First-principles data

When pyrochlore Hg₂Os₂O₇ is calculated with DFT (r2SCAN), the relative change in magnetic moment per unit volumetric strain, (dM/M)/(dV/V) is 0.50 and the bulk modulus B is 192 GPa.
We ran r2SCAN+rVV10 on MnFeTe₄ in No. 10 and found that its relative change in magnetic moment per unit volumetric strain, (dM/M)/(dV/V) is 0.61 and its bulk modulus B is 37.7 GPa.